Computed values

With HSE06 + spin-orbit coupling, we obtain for holes in Mg2CdZnS4 in I-42m a highest power factor over relaxation time (300 K) of 21 ×10¹⁰ W/(m K² s), a highest power factor over relaxation time (600 K) of 55 ×10¹⁰ W/(m K² s) and a highest power factor over relaxation time (900 K) of 81 ×10¹⁰ W/(m K² s).
With HSE06 + spin-orbit coupling, we obtain for electrons in Y3GaC in Pm-3m a highest power factor over relaxation time (300 K) of 4.0 ×10¹⁰ W/(m K² s), a highest power factor over relaxation time (600 K) of 14 ×10¹⁰ W/(m K² s) and a highest power factor over relaxation time (900 K) of 26 ×10¹⁰ W/(m K² s).
With HSE06 + spin-orbit coupling, we obtain for electrons in Te2SO7 in Pmn21 a highest power factor over relaxation time (300 K) of 10 ×10¹⁰ W/(m K² s), a highest power factor over relaxation time (600 K) of 16 ×10¹⁰ W/(m K² s) and a highest power factor over relaxation time (900 K) of 18 ×10¹⁰ W/(m K² s).
With r2SCAN + spin-orbit coupling, we obtain for negative charge carriers (e⁻) in MgSn(BO3)2 in R-3 a highest power factor over relaxation time (300 K) of 3.8 ×10¹⁰ W/(m K² s), a highest power factor over relaxation time (600 K) of 11 ×10¹⁰ W/(m K² s) and a highest power factor over relaxation time (900 K) of 19 ×10¹⁰ W/(m K² s).